ωB97X-D3(BJ) predicts that the reactant complex of the gas-phase ligand exchange SiF(CH3)3 + Al(CH3)3 → Si(CH3)4 + Al(CH3)2F (singlet) has a Si-F internuclear distance for the bond broken in going from reactants to products of 1.67 angstrom, a silicon-fluorine bond order from Mayer analysis for the bond that the reaction breaks of 0.82, an Al-C internuclear distance for the bond broken in going from reactants to products of 1.97 angstrom, an aluminum-carbon bond order from Mayer analysis for the bond that the reaction breaks of 1.02, a d(Si–C) for the bond formed by the reaction of 3.76 angstrom and a Mayer bond order of the Si–C bond formed in the reaction of 0.00.